DFT results

With RPBE//r²SCAN+rVV10, we obtain for the reaction O-H* + In(NMe2)3 → O-In(NMe2)2* + HNMe2 (first ligand exchange) on hydroxylated rutile SnO$_2$(110) at terminal and bridging OH coverages of 4.7 and 4.7 per nm² (1.29 nm² cell) (remark: r2SCAN+rVV10 missed its lab check on barriers; no saddle was found; sensitive to the slab's thickness) a ΔE‡_overall, largest rise from any state to a subsequent one, desorption step included of 0.73 eV.

With r²SCAN+rVV10 on rescaled rev-vdW-DF2 geometries, we obtain for outward hopping of H atoms at the stepped (211) facet of Ir (the most weakly bound atom of an adsorbed layer of 9.6 H atoms/nm² (7 per cell), with the others left on the surface, from its most stable site up to 2.15 Å deep to that on the surface) (remark: not checked against measurements) an overall energy barrier without zero-point correction of 0.02 eV.

With rev-vdW-DF2, we obtain for inward diffusion of C at the W(110) surface (1.8 C atoms/nm², from its most stable site on the surface to that up to 2.15 Å deep) an overall energy barrier without zero-point correction of 2.21 eV, a shift in activation energy due to zero-point vibrations of -0.01 eV and an attempt frequency at 300 °C of 4.3e+12 s⁻¹.

With r²SCAN+rVV10, we obtain for the etch step *TaBr3 + *Br → TaBr4(g) (the Ta is an adatom, and takes Br from the terrace) on Ta(110) with a terrace Br density of 3.3 per nm² (1.23 nm² cell) (remark: not checked against measurements; a lower path may exist; the open-shell product is less sure; the saddle may be that of another motion) a max_(i<j) (E$_j$ − E$_i$) along the reaction path, including desorption of 5.75 eV.